crystal, space group, functional, result
CsCdClF₂, "P4/mmm, #123", r2SCAN, computed E_g 3.42 eV
InBr (indium monobromide), "Cmcm, #63", r2SCAN+U, magnetic moment per atom 0.00 μ_B/atom
Th₃Sn₂N, "P4/mbm, #127", r2SCAN, crystallographic density D_x 10.17 g/cm3; cohesive energy of the solid 5.77 eV atom⁻¹; N(E_F) 0.53 per eV per atom
Ruddlesden–Popper SrGd₂Fe₂O₇, "P4₂/mnm, #136", HSE06, crystallographic density D_x 6.94 g/cm3